First-principles data

wurtzite AlN, substitutional hafnium on the aluminum site paired with substitutional carbon on the nitrogen site, charge +1, spin 1/2, about C3v symmetry, nucleus: Al with 4 N at 1.89 to 1.90 Å, 2.87 Å from the atom with the most spin / r²SCAN on HSE06 geometries (remark: the isotropic part lacks core polarization) / isotropic component of the aluminum-27 hyperfine interaction: 7.78 MHz / axial part b of the aluminum-27 hyperfine interaction (A∥ = A_iso + 2b): 0.30 MHz
alpha-Al₂O₃, vacancy on the aluminum sublattice paired with substitutional zinc on the aluminum site, charge -2, spin 1, about C1 symmetry, nucleus: Al with 6 O at 1.83 to 1.96 Å, 4.66 Å from the atom with the most spin / r²SCAN on HSE06 geometries (remark: the isotropic part lacks core polarization) / isotropic component of the aluminum-27 hyperfine interaction: -9.74 MHz / axial part b of the aluminum-27 hyperfine interaction (A∥ = A_iso + 2b): 0.52 MHz